First-principles data

* clean Nb(110) slab, surface unit cell of 0.92 nm²: r²SCAN+rVV10 work function 4.69 eV
* monoclinic ZrO₂ in P2₁/c, no. 14, (Ta_{Zr} + La_{Zr}) complex, charge +1, spin 1/2, about C1 symmetry, nucleus: Zr with 7 O at 2.01 to 2.38 Å, 2.22 Å from the atom with the most spin: HSE06 (remark: a lower, rearranged state exists) site spin magnetisation (Voronoi-cell integration) 0.000 electrons, site-projected net spin of s character (PAW sphere) -0.001 electrons, spin-up minus spin-down p occupation in the atom's PAW sphere 0.001 electrons, d-projected spin magnetization within the atom's PAW sphere -0.002 electrons
* α-GaN, (Ca_{Ga} + Al_{Ga}) complex, charge +1, spin 1, about C1 symmetry, nucleus: Ca with 4 N at 2.19 to 2.27 Å, part of the defect, 2.27 Å from the atom with the most spin: HSE06 (remark: the isotropic part lacks core polarization) principal ⁴³Ca hyperfine coupling smallest in magnitude -11.3 MHz, ⁴³Ca principal hyperfine constant A_2 (middle in magnitude) -17.7 MHz, Ca-43 hyperfine principal value with the largest modulus -22.7 MHz
* reaction O2* → 2 O* on Ru(10-15) precovered with 0.6 cymene per nm², 1.69 nm² cell, cymene: p-cymene: optB88-vdW//rev-vdW-DF2 (remark: the same calculation in rev-vdW-DF2 missed its lab check on clean surfaces' barriers; an adsorbed state may be short-lived; it may split as it lands; the search may have missed a lower arrangement of the layer) barrier height from the adsorbed reactant to the transition state 0.09 eV
* attack of OH⁻, accompanied by N(CH₃)₄⁺, that cleaves the Si–Ge bond of SiH(GeH₃)(OH)-GeH₃ (a molecular model of SiGe) in water, 1 M pre-complexed etchant, +3 explicit H2O, associative route: PBE0-D3(BJ)/SMD//B3LYP-D4 (remark: this method missed its lab check; in ωB97M-V/SMD it lies below a neighboring minimum, so is no barrier from that side) Gibbs energy at 25 °C of the second transition state, where the silicon–germanium bond breaks, referenced to infinitely separated reactants 5.2 kJ/mol
* amorphous indium gallium oxide with an atomic In:Ga ratio of 3:1, O atom (bonded to 4 In; 3.83 Å from the defect) at interstitial H (charge +1; as a hydroxyl; nearest metals In at 2.5 Å, In at 2.7 Å, In at 2.9 Å, In at 3.0 Å and In at 3.1 Å): r2SCAN (remark: such values missed their lab check; a learned potential made the glass) ¹⁷O QCC (C_Q) 1.36 MHz, quadrupolar asymmetry 0.89
* acid dissociation [Fe(C₁₀H₁₃N₂O₈)(H₂O)] ⇌ [Fe(C₁₀H₁₂N₂O₈)(H₂O)]⁻ + H⁺ in water, ligand, in any protonation state: ethylenediaminetetraacetate: r²SCAN-D4/SMD//B3LYP-D4 with no outer waters and a literature proton hydration energy (remark: the same calculation in ωB97M-V/SMD missed its lab check; the method's mean absolute error on like measurements is 4.0 log units) acid dissociation constant (pKa) at 25 °C -2.9
* H2 adsorbed on Ir(211) precovered with 2.2 hfac per nm², 1.82 nm² cell, hfac: hexafluoroacetylacetonate: RPBE//rev-vdW-DF2 (remark: the same calculation in rev-vdW-DF2 missed its lab check on clean surfaces; it may split as it lands) surface binding energy of the adsorbate, E_b (negative if bound) 0.07 eV
* atomic H adsorbed on Ni/Si-terminated NiSi(111) precovered with 2.6 PF₃ per nm², 1.16 nm² surface supercell: rev-vdW-DF2 minimum adsorbate–surface H–Si distance 1.51 Å
* SiF4 adsorbed on hydroxylated bixbyite In2O3(111), with 3.4 bridging OH per nm², coverage 0.56 per nm², intact: r²SCAN+rVV10 shortest F-In bond length between adsorbate and surface 2.26 Å, shortest Si-O bond length between adsorbate and surface 1.68 Å, shortest O-H···F hydrogen bond length, from surface H to acceptor F 1.76 Å, largest Δr(Si–F) upon adsorption 0.179 Å
* amorphous indium zinc oxide with an atomic In:Zn ratio of 2:1, In atom (bonded to 5 O; 2.85 Å from the defect) at interstitial H (charge +1; as a hydroxyl; nearest metals Zn at 2.5 Å, In at 2.6 Å, In at 2.6 Å, Zn at 2.7 Å and In at 2.8 Å): LAK on r²SCAN geometries (remark: such values missed their lab check, which had only other elements; a learned potential made the glass) ¹¹⁵In quadrupolar coupling constant C_Q 75 MHz
* BN in F4̄3m, no. 216, (V_{N} + Mg_{B}) complex, charge -1, spin 1/2, about Cs symmetry, nucleus: N with 4 B at 1.55 to 1.57 Å, 3.85 Å from the atom with the most spin, mean of 2 alike: HSE06 ¹⁴N principal hyperfine coupling constant (smallest in magnitude) 2.57 MHz, ¹⁴N A-tensor eigenvalue of intermediate magnitude 2.60 MHz, largest-magnitude principal value of the ¹⁴N hyperfine tensor 3.68 MHz, core spin-polarisation contribution to the ¹⁴N Fermi contact term -0.24 MHz
* single interstitial Nb atom in a-Ni₆₀Nb₄₀, inserted into the largest voids, then relaxed, average over sites: RPBE on r²SCAN geometries (remark: not checked against measurements; a learned potential made the glass) solution energy relative to bulk Nb 0.66 eV, saddle-point energy of the lowest-barrier hop relative to bulk Nb 1.96 eV
* BH2 adsorbed on Mo(321) precovered with 16.2 B per nm², 1.11 nm² cell: optB88-vdW//rev-vdW-DF2 (remark: the same calculation in rev-vdW-DF2 missed its lab check on clean surfaces; the search may have missed a lower arrangement of the layer) E_f (vs. BH₃(g), H₂(g)) -1.95 eV, change in adsorbate binding energy from the clean surface (positive = weakened, negative = strengthened) 0.58 eV
* Ge(001)-(2×1)-H surface, reaction BCl3(g) + H* → BCl2* + HCl(g) (exchange with a surface group; the two bonds swap partners) at a surface Sn atom next to Ge, surface cell area 2.56 nm²: ωB97M-V//r²SCAN+rVV10 (remark: not checked against measurements) E_ads of the unreacted molecule (negative = bound) -0.35 eV, reaction energy from separated reactants to separated products 0.57 eV, reaction energy ΔE, separated reactants → adsorbed products (before desorption) 0.32 eV, desorption energy of the gas-phase product 0.25 eV
* free-standing (001) slab of monoclinic (P21/c) ZrO₂ with 6 cation layers, 2×1, bare, 1 Ge for Zr per cell (54 Å²), dopants in the topmost cation layer: LDA on r²SCAN+rVV10 geometries (remark: not checked against measurements) reaction energy for Ge doping that consumes rutile GeO₂ and yields monoclinic ZrO₂ -0.495 eV per Ge, doping-induced change in the vacuum level difference (dopant-side surface minus opposite surface) -0.21 eV